Calculations on O₆PbRu₂ in P3̄1m with r²SCAN yield a m_h (∥ ab) of 0.79 m_e and a hole effective mass along the c axis of 0.63 m_e.
With r²SCAN, we obtain for Cu₃PdZn₆ in P2₁/m an average atomic basin volume of palladium from Bader analysis of 17.1 Å³, an average atomic basin volume of copper from Bader analysis of 12.9 Å³ and an average atomic basin volume of zinc from Bader analysis of 12.5 Å³.
Calculations on Al₂Cu₂IrNiTi₂ in P4̄m2 with r²SCAN yield a resistivity–mean free path product along the worst axis of 15.0 ×10⁻¹⁶ Ω m².
With r2SCAN+rVV10, we obtain for Bi₂SeY₃ in Immm a real part of the relative permittivity at 633 nm of 10 and an absorptive part ε_2 of the complex permittivity for 633 nm light of 8.1.